Simulation summary

gaseous ZrCl(OMe), name: chloro(methoxo)zirconium / binary-encounter-Bethe (BEB) theory on G0W0 levels//ωB97X-D3(BJ) (remark: not checked against measurements; a ground state's spin is unsure) / 8 eV total electron ionisation (EI) cross-section: 0.366 Å² / 10 eV total electron ionisation (EI) cross-section: 1.07 Å² / 12 eV total electron ionisation (EI) cross-section: 1.88 Å² / 15 eV total electron ionisation (EI) cross-section: 3.90 Å² / 20 eV total electron ionisation (EI) cross-section: 6.93 Å² / 30 eV total electron ionisation (EI) cross-section: 10.8 Å²
reaction Rh(EtCp)(CO)2* → Rh(EtCp)(CO)* + CO* on Rh(111) precovered with 5.7 NH per nm², cell cross-section 1.57 nm^2 / r2SCAN+rVV10//rev-vdW-DF2 (remark: the same calculation in rev-vdW-DF2 missed its lab check on clean surfaces' barriers; the slab's lower magnetic state isn't used) / energy barrier for the surface reaction from the adsorbed initial state: 0.15 eV / transition-state energy referenced to the vapour-phase reactant: -2.85 eV / TS energy shift, covered minus clean surface, gas-referenced: 1.03 eV
CoSi<sub>2</sub> [Fm-3m], antisite mixing between the sublattices, chemical long-range order 0.89 (1 ordered, 0 random), started with aligned moments, static atoms, averaged over all directions / PBEsol + Kubo-Greenwood (remark: not checked against measurements) / ρ<sub>0</sub>↑ (↑ = spin parallel to the starting moments): 160 μΩ·cm / ρ<sub>0</sub>↓ (↓ = spin antiparallel to the starting moments): 200 μΩ·cm
Nb<sub>2</sub>N [P-31m], Zn diffusing by the vacancy mechanism, substitutional on the Nb site, paired with V_Nb / optB86b-vdW on r2SCAN geometries (remark: the same calculation in r2SCAN missed its lab check) / Q at fixed vacancy concentration: 2.86 eV
α-Al2O3 [R-3c], La on Al's site next to Zr on Al's site, charge -1, spin 1, about C1 symmetry, nucleus: Al with 6 O at 1.73 to 2.03 Å, 3.32 Å from the atom with the most spin / HSE (remark: the isotropic part lacks core polarization) / ²⁷Al isotropic hyperfine coupling constant: 14.3 MHz / axial part b of the aluminum-27 hyperfine interaction (A∥ = A<sub>iso</sub> + 2b): 0.77 MHz
single oxygen vacancy flanked by 2 N that substitute for 2 O, near the interface of amorphous SiO<sub>2</sub> on amorphous InGaZnO<sub>4</sub>, 0.3 angstroms inside the SiO<sub>2</sub> (amorphous) from interface 1 / TASK (remark: one site in one model; a metastable level in HSE06; the same calculation in HSE06 missed its lab check) / (-1/-2) charge transition level above the a-InGaZnO<sub>4</sub> VBM: 1.69 eV
(100)-oriented t-Hf<sub>0.5</sub>Zr<sub>0.5</sub>O<sub>2</sub> (P42/nmc) between two iridium (110) electrodes shorted together, 8 cation planes thick, ordered alloy, clamped to the polar phase's lattice, pseudocubic indices, fourfold axis in the plane along the polar phase's long axis, fcc Ir strained to fit the film, abrupt single-domain model, at the wider of its two interfaces / r2SCAN+rVV10 (remark: not checked against measurements; the film reconstructed here) / number of contacts from film O to electrode Ir, normalized by interface area: 7.6 per nm² / shortest O(film)–Ir(electrode) distance: 2.00 angstrom / average O(film)–Ir(electrode) contact distance: 2.03 angstrom / number of contacts from film Zr to electrode Ir, normalized by interface area: 7.6 per nm² / shortest Zr(film)–Ir(electrode) distance: 2.75 angstrom / average Zr(film)–Ir(electrode) contact distance: 3.13 angstrom
Bi-doped Si<sub>3</sub>Ge (P-4m2, 1.04% of Si sites substituted, 3.8×10²⁰ cm⁻³), ordered alloy, periodic neutral dopants, site beside 2 Si and 2 Ge, undoped r2SCAN lattice, site symmetry mm2, no SOC / LAK on r2SCAN geometries (remark: the same calculation in HSE06 missed its lab check; another form is close in energy, and other methods may prefer it; the sampled k-points may miss some valleys) / Fermi level position above the VBM: 1.159 eV / electron effective mass from the plasma frequency: 0.463 m₀ / unscreened Drude plasma energy: 1.06 eV